r2SCAN+rVV10 with HSE06 band edges predicts that the Ca2PI(0001)/La2Zr2O7(110) interface has a valence offset (film less substrate) of 0.99 eV and a conduction offset (film less substrate) of -2.23 eV.
r2SCAN with HSE06 band edges gives YIn on diamond(110) (remark: this method failed its lab check) an electron barrier of 4.20 eV and a hole barrier of 1.09 eV.